- 4H-SiC in P63mc, F on C's site next to Sc on Si's site, 4H polytype, charge 0, on the C site with 4 Si at 1.89 Å and the Si site with 4 C at 1.89 to 1.90 Å, atom: Si with 1 F at 1.64 Å and 3 C at 1.83 to 1.84 Å, 1.6 Å from the defect: HSE06 ΔSCF on r2SCAN geometries (remark: such values missed their lab check; the frozen core may make Si's shifts 10 to 20% too large) Si 2p BE shift referenced to the same crystallographic site in the pristine host 0.97 eV, Si 2p BE shift referenced to the mean over Si sites in the pristine host 0.95 eV
- cubic yttrium oxide in Ia-3, Si_Y–Zr_Y, charge 0, on the Y site with 6 O at 2.25 to 2.33 Å, atom: Si with 3 O at 1.70 to 1.71 Å and 3 Y at 2.91 to 3.02 Å, part of the defect: HSE06 ΔSCF on r2SCAN geometries (remark: such values missed their lab check; the frozen core may make Si's shifts 10 to 20% too large) ΔE_B(Si 2p) relative to Si_Y (q = +1) -1.67 eV
- SiO2 on 4H-SiC(11-20), added Si atom (bonded to 3 C at 1.88 to 1.95 Å and 1 Si at 2.58 Å; 2.6 Å into the 4H-SiC from the interface) at Si on C's site (charge +2; 2.6 Å into the 4H-SiC from the interface) in a stack: PBEsol ΔSCF on HSE06 geometries (remark: atoms' shifts narrowly missed their lab check; one small model of the interface; includes a wider rearrangement of the stack; atoms move off their sites; the frozen core made Si's shifts 12% too large in test molecules; not converged with the cell's size) Si 2p CLS vs. the mean BE inside defect-free 4H-SiC 0.41 eV, initial-state (IS) core-level shift ΔE_IS of Si 2p, with the mean binding energy inside defect-free 4H-SiC taken as zero 0.83 eV
- amorphous InGaZnO4 capped with amorphous SiO2 (model no. 2), Si atom (bonded to 3 O at 1.62 Å and 1 N at 1.67 Å; bonded to the added N; 3.2 Å into the amorphous SiO2 from the interface) at an O vacancy with added N (charge -1; 1.7 Å into the amorphous SiO2 from the interface) in a stack: HSE06 ΔSCF (remark: atoms' shifts narrowly missed their lab check; one small model of the interface; the frozen core made Si's shifts 12% too large in test molecules) Si 2p XPS peak shift toward higher binding energy from the average position inside the amorphous SiO2 before the defect is introduced -1.36 eV
- SiO2-on-silicon system with (110) substrate orientation, Si atom (bonded to 1 P at 2.34 Å and 3 Si at 2.35 to 2.40 Å; bonded to the added P; 0.8 Å into the Si from the interface) at a Si dangling bond (backed by two O and one Si) with P in place of the Si (charge 0; 1.5 Å into the amorphous SiO2 from the interface) in a stack: r2SCAN ΔSCF on HSE06 geometries (remark: atoms' shifts narrowly missed their lab check; one small model of the interface; the frozen core made Si's shifts 12% too large in test molecules) Si 2p core-level shift relative to the mean binding energy inside defect-free Si -0.13 eV
- Si0.75Ge0.25(001) channel strained to Si with HfO2/SiO2 as gate dielectric, Si atom (bonded to 1 O at 1.67 Å, 1 C at 1.86 Å, 1 Si at 2.32 Å and 1 Ge at 2.33 Å; bonded to the added C; 0.7 Å into the Si0.75Ge0.25 from the Si0.75Ge0.25/SiO2 interface at the channel's upper face) at a Si dangling bond (backed by one Ge, one O and one Si) with added CH3 (charge 0; 0.2 Å into the amorphous SiO2 from the Si0.75Ge0.25/SiO2 interface at the channel's upper face) in a stack: PBEsol ΔSCF on HSE06 geometries (remark: atoms' shifts narrowly missed their lab check; one small model of the interface; the alloy is an ordered stand-in; the frozen core made Si's shifts 12% too large in test molecules) Si 2p core-level shift relative to the mean binding energy inside defect-free Si0.75Ge0.25 0.81 eV, initial-state Si 2p CLS vs. the mean line of the defect-free Si0.75Ge0.25 interior 0.23 eV, final-state contribution to the Si 2p binding-energy shift relative to the mean line inside defect-free Si0.75Ge0.25 0.58 eV
- ZrO2/SiO2 on Si(001), Si atom (bonded to 3 O at 1.62 to 1.67 Å and 1 Si at 2.51 Å; 1.4 Å from the defect's centre; 2.4 Å into the amorphous SiO2 from the Si/SiO2 interface at the channel's upper face) at an O vacancy (charge 0; 2.2 Å into the amorphous SiO2 from the Si/SiO2 interface at the channel's upper face) in a stack: r2SCAN ΔSCF on HSE06 geometries (remark: atoms' shifts narrowly missed their lab check; one small model of the interface; the frozen core made Si's shifts 12% too large in test molecules) Si 2p chemical shift relative to the same atom in the absence of the defect -0.73 eV
- corundum (alumina), Si_Al–Zr_Al, charge -2, atom: Si with 3 O at 1.93 Å and 1 Al at 2.37 Å, part of the defect: HSE06 ΔSCF on r2SCAN geometries (remark: such values missed their lab check; the frozen core may make Si's shifts 10 to 20% too large) ΔE_B(Si 2p) relative to Si_Al (q = +1) -5.74 eV
- zinc-blende GaAs in F-43m, Si on As's site next to Te on As's site, charge 0, atom: Si with 4 Ga at 2.36 to 2.38 Å, part of the defect: PBEsol ΔSCF on r2SCAN geometries (remark: such values missed their lab check; one k-point can split like atoms by about 0.3 eV; the frozen core may make Si's shifts 10 to 20% too large; less sure, as charge may have moved towards the hole) ΔE_B(Si 2p) relative to Si_Ga (q = +1) -2.43 eV
- silicon-I, Pt_Si–Sb_Si, charge -1, atom: Si with 1 Pt at 2.31 Å and 3 Si at 2.32 to 2.33 Å, 2.3 Å from the defect: PBEsol ΔSCF on r2SCAN geometries (remark: such values missed their lab check; the ground state's spin is unsure; one k-point can split like atoms by about 0.3 eV; the frozen core may make Si's shifts 10 to 20% too large) Si 2p core-level shift (CLS) referenced to the ideal bulk crystal -0.94 eV
- strained Si pseudomorphic on Si0.75Ge0.25(001), Si atom (bonded to 1 H at 1.67 Å, 3 Si at 2.34 Å and 1 Ge at 2.59 Å; bonded to the added H; 7.8 Å into the Si0.75Ge0.25 from the other interface) at interstitial H (charge -1; 7.7 Å into the Si0.75Ge0.25 from the interface) in a stack: HSE06 ΔSCF (remark: atoms' shifts narrowly missed their lab check; one small model of the interface; the frozen core made Si's shifts 12% too large in test molecules) Si 2p chemical shift relative to the same atom in the absence of the defect -0.43 eV
- pseudomorphic Si0.5Ge0.5/Si(001), Si atom (bonded to 2 Si at 2.41 to 2.47 Å and 1 Ge at 2.58 Å; 1.7 Å from the defect's centre; 0.5 Å into the Si from the interface) at a Si vacancy (charge -2; 0.7 Å into the Si0.5Ge0.5 from the interface) in a stack: HSE06 ΔSCF (remark: atoms' shifts narrowly missed their lab check; one small model of the interface; the frozen core made Si's shifts 12% too large in test molecules; includes this model's interface dipole) Si 2p core-level shift relative to the mean binding energy inside defect-free Si0.5Ge0.5 -0.08 eV
- Hf0.5Zr0.5O2/SiO2 bilayer on (001) silicon, Si atom (bonded to 1 O at 1.68 Å and 3 Si at 2.39 to 2.49 Å; 1.3 Å from the defect's centre; 0.3 Å into the Si from the Si/SiO2 interface at the channel's upper face) at an O vacancy (charge 0; 0.1 Å into the amorphous SiO2 from the Si/SiO2 interface at the channel's upper face) in a stack: HSE06 ΔSCF (remark: atoms' shifts narrowly missed their lab check; one small model of the interface; the frozen core made Si's shifts 12% too large in test molecules) Si 2p core-level shift relative to the mean binding energy inside defect-free Si 1.36 eV
- bixbyite In2O3 in Ia-3, Si on In's site next to Zn on In's site, charge 0, on the In site with 6 O at 2.13 to 2.23 Å, atom: Si with 4 O at 1.65 to 1.70 Å, part of the defect: HSE06 ΔSCF on r2SCAN geometries (remark: such values missed their lab check; the frozen core may make Si's shifts 10 to 20% too large) ΔE_B(Si 2p) relative to Si_In (q = +1) -0.90 eV
- SiO2 on Si0.75Ge0.25(001) biaxially strained to the Si lattice constant, Si atom (bonded to 3 Si at 2.38 to 2.41 Å; 0.0 Å from the defect's centre; 0.5 Å into the Si0.75Ge0.25 from the interface) at a Si dangling bond (backed by three Si) (charge -1; 0.5 Å into the Si0.75Ge0.25 from the interface) in a stack: PBEsol ΔSCF on HSE06 geometries (remark: atoms' shifts narrowly missed their lab check; one small model of the interface; the alloy is an ordered stand-in; the frozen core made Si's shifts 12% too large in test molecules) Si 2p chemical shift relative to the same atom in the absence of the defect -1.25 eV, initial-state Si 2p binding energy shift relative to the same atom in the defect-free structure -0.96 eV, final-state term of ΔE_B(Si 2p) relative to the same atom in the defect-free model -0.29 eV
- HfO2/SiO2 bilayer on (001) silicon, Si atom (bonded to 1 O at 1.69 Å and 3 Si at 2.34 to 2.54 Å; 1.3 Å from the defect's centre; 0.5 Å into the Si from the Si/SiO2 interface at the channel's lower face) at an O vacancy (charge 0; 0.2 Å into the Si from the Si/SiO2 interface at the channel's lower face) in a stack: HSE06 ΔSCF (remark: atoms' shifts narrowly missed their lab check; one small model of the interface; the frozen core made Si's shifts 12% too large in test molecules) Si 2p chemical shift relative to the same atom in the absence of the defect -0.64 eV
- TiN(001)–amorphous SiO2–TiN(001) junction with O added at an areal density of 1.7 nm⁻², Si atom (bonded to 2 O at 1.63 to 1.71 Å, 1 N at 1.76 Å and 1 Si at 2.56 Å; 1.4 Å from the defect's centre; 2.0 Å into the amorphous SiO2 from the electrode's outer plane) at an O vacancy (2.0 Å into the amorphous SiO2 from the electrode's outer plane) in a stack: r2SCAN ΔSCF (remark: atoms' shifts narrowly missed their lab check; one small model of the interface; the shift's zero is unsure by a few tenths of an eV; the frozen core made Si's shifts 12% too large in test molecules) E_B(Si 2p) − ⟨E_B⟩(Si 2p in defect-free amorphous SiO2, 3–5.5 Å from the metal) -1.33 eV
- HfO2 on Si(001), Si atom (bonded to 3 Si at 2.35 to 2.43 Å and 1 Hf at 3.15 Å; 0.0 Å from the defect's centre; 0.3 Å into the Si from the interface) at a Si dangling bond (backed by three Si) (charge -1; 0.3 Å into the Si from the interface) in a stack: PBEsol ΔSCF on HSE06 geometries (remark: atoms' shifts narrowly missed their lab check; one small model of the interface; the frozen core made Si's shifts 12% too large in test molecules) Si 2p chemical shift relative to the same atom in the absence of the defect -0.96 eV, initial-state Si 2p binding energy shift relative to the same atom in the defect-free structure -0.74 eV, final-state term of ΔE_B(Si 2p) relative to the same atom in the defect-free model -0.22 eV
- Si3N4-on-silicon system with (111) substrate orientation, Si atom (bonded to 3 N at 1.65 to 1.67 Å; 2.2 Å from the defect's centre; 2.7 Å into the amorphous Si3N4 from the interface) at an N vacancy (charge +1; 2.2 Å into the amorphous Si3N4 from the interface) in a stack: HSE06 ΔSCF (remark: atoms' shifts narrowly missed their lab check; one small model of the interface; the frozen core made Si's shifts 12% too large in test molecules; includes this model's interface dipole) Si 2p core-level shift relative to the mean binding energy inside defect-free Si 3.56 eV
- disilicon dinitride oxide in Cmc21, V_O–H_i, charge +1, atom: Si with 3 N at 1.69 Å and 1 H at 1.70 Å, 1.7 Å from the defect: r2SCAN ΔSCF (remark: such values missed their lab check; the H fills the vacancy; the frozen core may make Si's shifts 10 to 20% too large) Si 2p core-level shift (CLS) referenced to the ideal bulk crystal 0.81 eV, initial-state Si 2p binding-energy shift with respect to the pristine crystal 1.18 eV, final-state term of the Si 2p CLS (referenced to the defect-free bulk) -0.37 eV
- Si4O5N2 on Si(001), Si atom (bonded to 1 O at 1.68 Å and 3 Si at 2.33 to 2.44 Å; bonded to the added O; 0.9 Å into the Si from the interface) at a Si dangling bond (backed by three Si, a model of the Pb1 centre) with added O (charge +1; 0.5 Å into the Si from the interface) in a stack: PBEsol ΔSCF on HSE06 geometries (remark: atoms' shifts narrowly missed their lab check; one small model of the interface; the frozen core made Si's shifts 12% too large in test molecules) Si 2p chemical shift relative to the same atom in the absence of the defect 1.41 eV, initial-state Si 2p binding energy shift relative to the same atom in the defect-free structure 1.43 eV, final-state term of ΔE_B(Si 2p) relative to the same atom in the defect-free model -0.02 eV
- Si2N2O-on-silicon system with (001) substrate orientation, Si atom (bonded to 1 H at 1.48 Å, 2 N at 1.64 to 1.71 Å and 1 O at 1.77 Å; 2.3 Å from the defect's centre; 3.7 Å into the amorphous Si2N2O from the interface) at an N vacancy (charge +1; 2.7 Å into the amorphous Si2N2O from the interface) in a stack: PBEsol ΔSCF on HSE06 geometries (remark: atoms' shifts narrowly missed their lab check; one small model of the interface; atoms move off their sites; the frozen core made Si's shifts 12% too large in test molecules; includes this model's interface dipole) Si 2p core-level shift relative to the mean binding energy inside defect-free Si 3.11 eV, silicon 2p chemical shift excluding final-state screening, referred to the average photoemission line inside the Si without the defect 1.79 eV, contribution of final-state effects to ΔE_B(Si 2p), measured from the mean E_B inside the Si without the defect 1.32 eV
- zinc blende gallium phosphide, Cd_Ga–Si_Ga, charge 0, atom: Si with 4 P at 2.24 to 2.29 Å, part of the defect: HSE06 ΔSCF on r2SCAN geometries (remark: such values missed their lab check; one k-point can split like atoms by about 0.3 eV; the frozen core may make Si's shifts 10 to 20% too large) ΔE_B(Si 2p) relative to Si_Ga (q = +1) -0.35 eV
- SiO2 on (1-100)-oriented GaN, Si atom (bonded to 3 O at 1.61 to 1.66 Å and 1 Ga at 2.52 Å; 2.1 Å from the defect's centre; 1.1 Å into the amorphous SiO2 from the interface) at an N vacancy (charge -1; 0.6 Å into the GaN from the interface) in a stack: HSE06 ΔSCF (remark: atoms' shifts narrowly missed their lab check; one small model of the interface; the frozen core made Si's shifts 12% too large in test molecules) Si 2p chemical shift relative to the same atom in the absence of the defect -1.66 eV
- rutile germanium dioxide in P42/mnm, Sb_Ge–Si_Ge, charge +1, atom: Si with 6 O at 1.76 to 1.85 Å, part of the defect: PBEsol ΔSCF on r2SCAN geometries (remark: such values missed their lab check; the frozen core may make Si's shifts 10 to 20% too large) ΔE_B(Si 2p) relative to Si_Ge (q = 0) 0.37 eV
- Si0.5Ge0.5(001) channel strained to Si with HfO2/SiO2 as gate dielectric, Si atom (bonded to 3 O at 1.61 to 1.66 Å and 1 Si at 2.50 Å; 1.2 Å from the defect's centre; 2.5 Å into the amorphous SiO2 from the Si0.5Ge0.5/SiO2 interface at the channel's upper face) at an O vacancy (charge 0; 2.3 Å into the amorphous SiO2 from the Si0.5Ge0.5/SiO2 interface at the channel's upper face) in a stack: HSE06 ΔSCF (remark: atoms' shifts narrowly missed their lab check; one small model of the interface; the alloy is an ordered stand-in; the frozen core made Si's shifts 12% too large in test molecules; includes this model's interface dipole) Si 2p core-level shift relative to the mean binding energy inside defect-free Si0.5Ge0.5 3.00 eV
- cubic BAs in F-43m, Si on As's site next to Si on B's site, charge 0, atom: Si with 1 Si at 2.24 Å and 3 As at 2.28 Å, part of the defect: PBEsol ΔSCF on r2SCAN geometries (remark: such values missed their lab check; one k-point can split like atoms by about 0.3 eV; the frozen core may make Si's shifts 10 to 20% too large) ΔE_B(Si 2p) relative to Si_B (q = +1) -0.92 eV
- HZO in Pc, Si_Hf–Ta_Hf, polar orthorhombic phase, Hf and Zr in alternate (001) planes, charge +1, atom: Si with 4 O at 1.65 to 1.70 Å, part of the defect: PBEsol ΔSCF on r2SCAN geometries (remark: such values missed their lab check; the frozen core may make Si's shifts 10 to 20% too large) ΔE_B(Si 2p) relative to Si_Hf (q = 0) -0.05 eV
- orthorhombic Hf0.5Zr0.5O2(100) slab supported on non-crystalline SiO2, Si atom (bonded to 4 O at 1.59 to 1.63 Å; 7.3 Å from the defect's centre; 0.6 Å into the amorphous SiO2 from the interface) at interstitial H (charge +1; 2.1 Å into the amorphous SiO2 from the interface) in a stack: HSE06 ΔSCF (remark: atoms' shifts narrowly missed their lab check; one small model of the interface; the alloy is an ordered stand-in; the frozen core made Si's shifts 12% too large in test molecules) Si 2p chemical shift relative to the same atom in the absence of the defect 0.08 eV
- beta-silicon nitride in P63/m, Si_N–Si_N, charge -2, on the N site with 3 Si at 1.73 to 1.74 Å, atom: Si with 3 Si at 2.15 to 2.20 Å, part of the defect: r2SCAN ΔSCF (remark: such values missed their lab check; the frozen core may make Si's shifts 10 to 20% too large) Si 2p core-level shift (CLS) referenced to the ideal bulk crystal -5.72 eV, initial-state Si 2p binding-energy shift with respect to the pristine crystal -4.79 eV, final-state term of the Si 2p CLS (referenced to the defect-free bulk) -0.93 eV
- a-HfO2 and a-SiO2 between two TiN(001) electrodes (+1.7 O/nm²), Si atom (bonded to 3 O at 1.61 to 1.67 Å and 1 Si at 2.41 Å; 1.5 Å from the defect's centre; 4.2 Å into the amorphous SiO2 from the electrode's outer plane) at an O vacancy (4.1 Å into the amorphous SiO2 from the electrode's outer plane) in a stack: LAK ΔSCF on r2SCAN geometries (remark: atoms' shifts narrowly missed their lab check; one small model of the interface; the stack has a lower, rebuilt form; the frozen core made Si's shifts 12% too large in test molecules) Si 2p chemical shift relative to the same atom in the absence of the defect -0.77 eV
- Al0.25Ga0.75N capped with Si3N4 on its polar surfaces, Si atom (bonded to 4 N at 1.69 to 1.77 Å; 1.7 Å from the defect's centre; 4.3 Å into the amorphous Si3N4 from the interface at the N face (000-1) of Al0.25Ga0.75N) at an N dangling bond (backed by two Si) (charge 0; spin moment 1 μB; 3.4 Å into the amorphous Si3N4 from the interface at the N face (000-1) of Al0.25Ga0.75N) in a stack: HSE06 ΔSCF (remark: atoms' shifts narrowly missed their lab check; one small model of the interface; the mean of any spin-split line; the frozen core made Si's shifts 12% too large in test molecules) Si 2p chemical shift relative to the same atom in the absence of the defect -0.10 eV